{"compound": "triclinic tetravanadium heptoxide (V4O7)", "space_group": "P-1", "system": "(134) face", "method": "r²SCAN+U+rVV10", "specific surface energy [J/m²]": 1.44}
{"compound": "layered lithium iron(III) oxide", "method": "r²SCAN+U", "V/N [Å³/atom]": 9.2}
{"compound": "orthorhombic Cd3Te2S", "space_group": "Imm2", "method": "r²SCAN+rVV10", "shear modulus G [GPa]": 14, "Young's modulus E [GPa]": 39}
{"compound": "monoclinic InMnCuSe3", "space_group": "Cm", "method": "r²SCAN+rVV10", "shear modulus G [GPa]": 19, "Young's modulus E [GPa]": 52}
{"compound": "SrMg2N2", "space_group": "P-3m1", "method": "HSE06", "computed VBM–CBM gap [eV]": 2.96}
{"compound": "rock-salt cobalt monoxide", "space_group": "Fm-3m", "method": "r²SCAN+rVV10", "formation energy from the elements [eV/atom]": -1.11, "lab value": "formation enthalpy -57.5 kcal/mol (298 K, crystalline)"}
{"compound": "tetragonal Pt2IrTi", "space_group": "P4/mmm", "method": "r2SCAN", "formation energy from the elements [eV/atom]": -0.86}
{"compound": "spinel CdIn2O4", "space_group": "Fd-3m", "method": "r²SCAN+rVV10", "formation energy from the elements [eV/atom]": -1.75}
{"compound": "orthorhombic CoTiSi", "space_group": "Pnma", "method": "r2SCAN", "largest atomic magnetic moment [μ_B]": 0.68, "saturation magnetization [T]": 0.25, "abs(P(EF)) [%]": 16, "magnetic energy difference ΔE = E_other − EFM (lowest-energy other order) [meV per magnetic atom]": 17}
{"compound": "Ni5Pt4", "space_group": "I4/mmm", "method": "r2SCAN", "density ρ [g cm⁻³]": 15.41, "E_hull (compound itself excluded from the hull) [meV atom⁻¹]": 24, "cohesive energy [eV/atom]": 5.21, "N(EF) [per eV per atom]": 1.22}
{"compound": "C6O3N6", "space_group": "P63/m", "method": "r²SCAN+rVV10", "bulk modulus B [GPa]": 9}
{"compound": "orthorhombic InPtMg", "space_group": "Pnma", "method": "r2SCAN", "density ρ [g cm⁻³]": 9.63, "E_hull (compound itself excluded from the hull) [meV atom⁻¹]": 40, "cohesive energy [eV/atom]": 3.92, "N(EF) [per eV per atom]": 0.32}